Formula & Symmetry & System & Functional & Remark & Result \\
\hline
amorphous sp²-bonded BN & - & one HF molecule, at one cell's lowest site, centred 2.66 Å from the nearest atom of the undisturbed glass, closest contact H to N 1.68 Å & r2SCAN+rVV10 & not checked against measurements; the glass is a bond-switching model; for the intact gas, which may also react with the glass & energy of solution from the gas phase (negative if energetically favourable) -0.65 eV; ΔZPE of dissolution 0.07 eV \\
Si & - & Ce$_{\mathrm{Si}}$ & DD-RSH-CAM & - & r$_{min}$(Ce–Si), charge state q = +1 2.75 angstrom; off-centre displacement of the Ce atom at charge +1 1.16 angstrom; r$_{min}$(Ce–Si), charge state q = 0 2.77 angstrom; off-centre displacement of the Ce atom at charge 0 1.13 angstrom; r$_{min}$(Ce–Si), charge state q = -1 2.78 angstrom; off-centre displacement of the Ce atom at charge -1 1.11 angstrom \\
monoclinic ZrO$_2$ & - & N$_{\mathrm{O}}$-V$_{\mathrm{O}}$ associate, charge 0, spin 1/2, on the O site with 4 Zr at a mean 2.21 Å and the O site with 3 Zr at a mean 2.09 Å, about C1 symmetry, nucleus: Zr with 7 O at 2.06 to 2.28 Å, 3.39 Å from the atom with the most spin & r2SCAN on HSE06 geometries & not checked against measurements & e²qQ/h (⁹¹Zr) -26.2 MHz \\
β-Si$_3$N$_4$(0001) surface terminated with 6.0 NH$_2$ and 6.0 NH per nm² & - & band of the symmetric N-H stretch of weakly hydrogen-bonded NH2 bonded to Si (one mode per cell) at the reacting site after the step N-H* + SiMe3Cl → N-SiMe2Cl* + CH4, 1.5 nm² surface cell & rev-vdW-DF2 & not checked against measurements; the product may have lower forms & per-cell infrared absorption intensity for light polarized normal to the surface 5.9 km/mol \\
Ir(111), with a quarter layer of O in fcc hollows (2×2) & - & Cl atom (bonded to B) of intact adsorbed BCl3, coverage 0.98 per nm² & RPBE ΔSCF on r2SCAN+rVV10 geometries & its lab check passed, but had no case like this; partly dissociated, with a bond stretched by over 18%; a bond of the surface opens & Cl 2p3/2 XPS peak position on a Fermi-referenced binding-energy scale calibrated with one measured line 198.58 eV \\
tungstenite (WS$_2$) & P6$_3$/mmc & V$_{\mathrm{S}}$-H$_{\mathrm{i}}$ associate, 2H polytype, at the measured lattice, charge +1, atom: S with 3 W at 2.39 to 2.41 Å, 4.0 Å from the defect & HSE06 ΔSCF on r2SCAN geometries & such values missed their lab check, which had only other elements & S 2p core-level shift relative to the perfect crystal 0.55 eV \\
the gas-phase ligand exchange Ta(CH3O)5 + BH3 → TaH(CH3O)4 + BH2OCH3 & - & - & PW6B95-D3(BJ)//ωB97X-D3(BJ) & not checked against measurements & reaction enthalpy ΔH$_r$ (298 K) -31.7 kJ mol⁻¹ \\
amorphous 5:1:6 indium-gallium-zinc oxide & - & O atom (neighbours Zn at 1.91 Å (which has 3 O), Zn at 1.98 Å (4 O), Zn at 1.98 Å (4 O), Zn at 2.07 Å (4 O); 3.52 Å from the defect) at an O vacancy (charge +1; the missing O was bonded to 1 In and 2 Zn; nearest metals Zn at 1.9 Å, Zn at 1.9 Å, In at 2.3 Å, Zn at 2.8 Å and Zn at 3.1 Å) & LAK on r2SCAN geometries & not checked against measurements; a learned potential made the glass; it may ionize in a larger cell; this form is never the stable one in HSE06 & Fermi contact coupling A$_{iso}$ of ¹⁷O -28.2 MHz; smallest-magnitude principal value of the ¹⁷O hyperfine tensor -21.9 MHz; ¹⁷O hyperfine principal value (intermediate in magnitude) -22.0 MHz; principal value of A(¹⁷O) with the largest magnitude -40.6 MHz \\